orthorhombic HfIrSi₂ (#31); TM; formation energy: -0.8 eV/atom
orthorhombic MgZn₂O₃ (#71); DFT (r2SCAN); formation energy: -2.1 eV/atom
orthorhombic TiWB₂ (#38); vdW-DF-cx; formation energy: -0.8 eV/atom
InGa2AuAs4 (Pmm2); DFT (r2SCAN); formation energy: -0.2 eV/atom
monoclinic La₈Se₁₁S (#6); N12; formation energy: -2.0 eV/atom
Ga4AlInN4SbP (Cm); optB86b-vdW (remark: doubtful: it includes the strain energy of another functional's geometry); formation energy: -0.2 eV/atom
cubic IrNiCuAl (#216); DFT (r2SCAN); formation energy: -0.4 eV/atom
tetragonal Cu₄ZnGe₂ (#123); PET-OMat-S (machine-learned potential); formation energy: 0.1 eV/atom
tetragonal Ag₂CuRu (#119); DFT (r2SCAN); formation energy: 0.5 eV/atom
cubic CaF₂ (#225), relaxed from the fluorite structure; DFT (r2SCAN); formation energy: -4.3 eV/atom; vs lab value: formation enthalpy -4.215 eV/atom (298 K)
BaMgS2O8 (R-3); DFT (LDA) (remark: doubtful: it includes the strain energy of another functional's geometry); formation energy: -2.5 eV/atom
Hf3TaCN3 (P3m1); TPSS (remark: doubtful: it includes the strain energy of another functional's geometry); formation energy: -1.4 eV/atom
orthorhombic Al₂PTaO₈ (#65); RPA@r2SCAN; formation energy: -2.8 eV/atom
tetragonal Ag₂ZnSnS₄ (#121); hybrid DFT (HSE06); formation energy: -0.5 eV/atom
tetragonal Ti₂Tl (#139); hybrid DFT (HSE06); formation energy: 0.0 eV/atom
tetragonal Ta₂Ru₃IrAl₂ (#99); rSCAN (remark: doubtful: it includes the strain energy of another functional's geometry); formation energy: -0.7 eV/atom
Sc2TiRuAl2 (I4mm); vdW-DF-cx (remark: doubtful: it includes the strain energy of another functional's geometry); formation energy: -0.5 eV/atom
tetragonal Ti₄Ru (#87); DFT (LDA) (remark: doubtful: it includes the strain energy of another functional's geometry); formation energy: -0.3 eV/atom
monoclinic La₂Pd₄Pt₃AuAg₂ (#6); PET-MAD-S 1.6 (machine-learned potential); formation energy: -0.7 eV/atom
HfTiB4 (Immm); MACE-MPA-0 (machine-learned potential); formation energy: -1.0 eV/atom
orthorhombic In₃Ga₃As₂P₄ (#25); DFT-PBEsol; formation energy: -0.3 eV/atom
orthorhombic La₂Ru₄SiGe₃N₂ (#38); DFT (r2SCAN); formation energy: -0.7 eV/atom
tetragonal NiTa (#129); DFT-PBEsol; formation energy: -0.3 eV/atom
cubic TaNi₂In (#225); DFT (r2SCAN); formation energy: -0.2 eV/atom